Calculated properties

| Crystal | Case | Functional | Hirshfeld charge on the Mn atom [e] | Hirshfeld charge on the cyclopentadienyl ligand [e] | Least positive Hirshfeld charge on one carbonyl ligand [e] | Most positive Hirshfeld charge on one carbonyl ligand [e] | Hirshfeld charge on the trifluorophosphine ligand [e] | Hirshfeld spin population on the Mn atom |
|---|---|---|---|---|---|---|---|---|
| gaseous MnCp(CO)2(PF3)⁺ | doublet, cation of: dicarbonyl(cyclopentadienyl)(trifluorophosphine)manganese | ωB97X-D3(BJ) | 0.06 | 0.39 | 0.15 | 0.16 | 0.24 | 0.90 |